| Compound | Symmetry | Functional | Remark | Atomic volume [Å³ per atom] |
|---|---|---|---|---|
| Mn2Fe2N | P4/mmm | HSE06 | - | 12.3 |
| ordered W0.5Mo0.5S2 | P-6m2 | GFN1-xTB (tight binding) | doubtful: it relaxed to a cell whose proportions differ from the given one's by over 8% | 17.3 |